First-principles data

| Compound | System | Method | Remark | Result |
|---|---|---|---|---|
| amorphous In-Zn-O with In:Zn = 2:1 | 48 In atoms, undefected host, quenched structure no. 8 | r²SCAN | such values missed their lab check, which had only other elements; a learned potential made the glass | mean absolute ¹¹⁵In quadrupolar coupling constant C_Q over all sites 197 MHz; average magnitude of C_Q(¹¹⁵In) for the 3 In atoms bonded to 4 O 266 MHz; average magnitude of C_Q(¹¹⁵In) for the 22 In atoms bonded to 5 O 211 MHz; average magnitude of C_Q(¹¹⁵In) for the 23 In atoms bonded to 6 O 174 MHz |
| amorphous 1:4:1 indium-gallium-zinc oxide | 12 In atoms, undefected host, quenched structure no. 5 | r²SCAN | such values missed their lab check, which had only other elements; a learned potential made the glass | mean absolute ¹¹⁵In quadrupolar coupling constant C_Q over all sites 226 MHz; average magnitude of C_Q(¹¹⁵In) for the 7 In atoms bonded to 5 O 254 MHz; average magnitude of C_Q(¹¹⁵In) for the 4 In atoms bonded to 6 O 187 MHz |
| amorphous 3:1:1 indium-gallium-zinc oxide | 42 In atoms, undefected host, quenched structure no. 6 | HSE06 on r2SCAN geometries | such values missed their lab check, which had only other elements; a learned potential made the glass | mean absolute ¹¹⁵In quadrupolar coupling constant C_Q over all sites 216 MHz; average magnitude of C_Q(¹¹⁵In) for the 18 In atoms bonded to 5 O 247 MHz; average magnitude of C_Q(¹¹⁵In) for the 23 In atoms bonded to 6 O 189 MHz |
| amorphous 2:1:3 indium-gallium-zinc oxide | defect-free | HSE06 on r2SCAN geometries | such values missed their lab check, which had only other elements; a learned potential made the glass | site-averaged absolute QCC (C_Q) of In-115, mean across 7 quenched structures 212 MHz; minimum over 7 quenched structures of the average absolute quadrupolar coupling C_Q for ¹¹⁵In 191 MHz; ¹¹⁵In ⟨abs(C_Q)⟩ (max over 7 quenched cells) 239 MHz; 1σ variation of the mean ¹¹⁵In C_Q magnitude across 7 quenched samples 16 MHz |